Computed values

Within LAK + defect scattering theory, a Si self-interstitial in hexagonal Pd2Si (P-62m, no. 189) (remark: not checked against measurements; the crystal distorts easily, so it may depend on the cell; a host atom left its site as it relaxed; may depend on the cell's size; may not be converged with the cell's size) is found to have a residual resistivity in the dilute limit (averaged over directions) of 33.2 μΩ cm per at.%.